{"compound": "Cs2NaBiCl6", "space_group": "Fm-3m", "system": "(110) slab, against: GaAs", "method": "HSE06, with the vacuum from r2SCAN+rVV10", "IP_HSE06 [eV]": 7.39, "EA (HSE06) [eV]": 2.70}
{"compound": "InIO5", "space_group": "C2/m", "system": "(001) slab", "method": "HSE06, with the vacuum from r2SCAN+rVV10", "IP_HSE06 [eV]": 9.54, "EA (HSE06, most stable surface) [eV]": 6.01}
{"compound": "AlOCl", "space_group": "Pmmn", "system": "(001) slab", "method": "HSE06, with the vacuum from r2SCAN+rVV10", "IP_HSE06 [eV]": 8.83, "EA (HSE06) [eV]": 1.42}
{"compound": "PbBiO2Br", "space_group": "Cmcm", "system": "(010) slab", "method": "HSE06, with the vacuum from r2SCAN+rVV10", "IP_HSE06 [eV]": 6.99, "EA (HSE06, most stable surface) [eV]": 4.26}
{"compound": "YBiO4", "space_group": "P2/c", "system": "(11-1) slab", "method": "HSE06, with the vacuum from r2SCAN+rVV10", "IP_HSE06 [eV]": 8.09, "EA (HSE06) [eV]": 5.89}
{"compound": "AlAs", "system": "(110) slab", "method": "HSE06, with the vacuum from r2SCAN+rVV10", "IP_HSE06 [eV]": 5.79, "EA (HSE06, most stable surface) [eV]": 3.75, "measured": "AlAs (F-43m): ionisation energy 6 eV, electron affinity 3.5 eV (300 K)"}
{"compound": "K2CdI2F2", "space_group": "I4/mmm", "system": "(001) slab", "method": "HSE06, with the vacuum from r2SCAN+rVV10", "IP_HSE06 [eV]": 6.95, "EA (HSE06) [eV]": 3.20}
{"compound": "3R-AgInO2", "system": "(01-12) slab", "method": "HSE06, with the vacuum from r2SCAN+rVV10", "IP_HSE06 [eV]": 6.20, "EA (HSE06) [eV]": 4.64}
{"compound": "PdHf2S6", "space_group": "P-3m1", "system": "(0001) slab, against: water", "method": "HSE06, with the vacuum from r2SCAN+rVV10", "IP_HSE06 [eV]": 6.35, "EA (HSE06) [eV]": 5.03}
{"compound": "Na2PdCl6", "space_group": "P-31m", "system": "(0001) slab", "method": "HSE06, with the vacuum from r2SCAN+rVV10", "IP_HSE06 [eV]": 8.75, "EA (HSE06, most stable surface) [eV]": 5.87}
{"compound": "Cu3TaTe4", "space_group": "P-43m", "system": "(110) slab", "method": "HSE06, with the vacuum from r2SCAN+rVV10", "IP_HSE06 [eV]": 4.86, "EA (HSE06) [eV]": 3.11}
{"compound": "Tl2Cu3AlSe4", "space_group": "P4_2/mcm", "system": "(001) slab", "method": "HSE06, with the vacuum from r2SCAN+rVV10", "IP_HSE06 [eV]": 3.90, "EA (HSE06, most stable surface) [eV]": 2.55}
{"compound": "Tl3IBr2", "space_group": "P4/mmm", "system": "(110) slab", "method": "HSE06, with the vacuum from r2SCAN+rVV10", "IP_HSE06 [eV]": 5.86, "EA (HSE06, most stable surface) [eV]": 3.43}
{"compound": "NbSe2Cl2", "space_group": "P-1", "system": "(001) surface", "method": "HSE06, with the vacuum from r2SCAN+rVV10", "IP_HSE06 [eV]": 5.73, "EA (HSE06, most stable surface) [eV]": 3.85}
{"compound": "Na2SnCl6", "space_group": "R-3", "system": "(0001) slab, against: GaAs", "method": "HSE06, with the vacuum from r2SCAN+rVV10", "IP_HSE06 [eV]": 8.93, "EA (HSE06) [eV]": 4.45}
{"compound": "ThPtGe", "space_group": "F-43m", "system": "(110) surface", "method": "HSE06, with the vacuum from r2SCAN+rVV10", "IP_HSE06 [eV]": 3.78, "EA (HSE06) [eV]": 2.84}
{"compound": "Li2PdCl6", "space_group": "P-1", "system": "(001) slab", "method": "HSE06, with the vacuum from r2SCAN+rVV10", "IP_HSE06 [eV]": 8.75, "EA (HSE06, most stable surface) [eV]": 6.15}
{"compound": "calcite-type ScBO3", "system": "(10-14) slab", "method": "HSE06, with the vacuum from r2SCAN", "IP_HSE06 [eV]": 8.43, "EA (HSE06) [eV]": 2.13}
{"compound": "BiHg4S2Cl5", "space_group": "P2_1", "system": "(10-1) slab", "method": "HSE06, with the vacuum from r2SCAN+rVV10", "IP_HSE06 [eV]": 7.06, "EA (HSE06, most stable surface) [eV]": 3.75}
{"compound": "ZnIn2S4", "space_group": "I-4", "system": "(100) slab", "method": "HSE06, with the vacuum from r2SCAN+rVV10", "IP_HSE06 [eV]": 7.65, "EA (HSE06) [eV]": 4.99}
{"compound": "Li2PdO3", "space_group": "C2/m", "system": "(10-1) slab", "method": "HSE06, with the vacuum from r2SCAN+rVV10", "IP_HSE06 [eV]": 6.78, "EA (HSE06, most stable surface) [eV]": 3.55}
{"compound": "Ba3Sc2O5Cl2", "space_group": "I4/mmm", "system": "(001) slab", "method": "HSE06, with the vacuum from r2SCAN+rVV10", "IP_HSE06 [eV]": 6.42, "EA (HSE06, most stable surface) [eV]": 1.23}
{"compound": "chalcopyrite CdSiP2", "system": "(110) slab", "method": "HSE06, with the vacuum from r2SCAN+rVV10", "IP_HSE06 [eV]": 5.80, "EA (HSE06) [eV]": 3.83}
{"compound": "TlBiCl6", "space_group": "C2/m", "system": "(100) slab", "method": "HSE06, as a correction to r2SCAN+rVV10", "IP_HSE06 [eV]": 8.19, "EA (HSE06) [eV]": 5.76}